crystal & case & method & remark & vacancy-mediated migration barrier of substitutional Mo on Ir sites along [$\bar{1}$01], as an Mo–vacancy pair [eV] & vacancy-mediated migration barrier of substitutional Mo on Ir sites along [1$\bar{2}$1], as an Mo–vacancy pair [eV] \\
\hline
Mo diffusion along the coincidence interface of Ir(111) with O-terminated α-quartz SiO$_2$(0001) & 13:4 supercell match, relative rotation 13.9°, with the strain (-0.4% and -0.4%) applied to SiO$_2$ & PBEsol & the same calculation in r2SCAN missed its lab check; an idealized interface & 3.06 & 3.06 \\